DFT results

When a (100)-oriented surface of SrCoGe3 (I4mm, No. 107) is calculated with r²SCAN, the adsorption energy of whole H2 in r2SCAN is -0.57 eV.

When a (010)-oriented surface of K5NbO5 (C2/c, No. 15) is calculated with r²SCAN, the adsorption energy of whole H2 in r2SCAN is -0.12 eV.

When a (11-2)-oriented surface of Ca4(CN2)N2 (P2/m, No. 10) is calculated with r²SCAN, the adsorption energy of whole H2 in r2SCAN is -0.09 eV.

When the (01-18) surface of Dy2Mg2NiCuBi4 (R3m) is calculated with r²SCAN, the adsorption energy of whole H2 in r2SCAN is -0.62 eV.

We ran r²SCAN on a (010)-oriented surface of CrB-type yttrium monosilicide (Cmcm, No. 63) and found that its adsorption energy of whole H2 in r2SCAN is -0.17 eV.

When the (111) surface of Hf6Zn6N (Fd-3m) is calculated with r²SCAN, the adsorption energy of whole H2 in r2SCAN is -0.43 eV.

When the (001) surface of RuSbAs (P21/c) is calculated with r²SCAN, the adsorption energy of whole H2 in r2SCAN is -0.61 eV.

We ran r²SCAN on a (001)-oriented surface of Sr2FeO4 (I4/mmm, No. 139) and found that its adsorption energy of whole H2 in r2SCAN is -0.08 eV.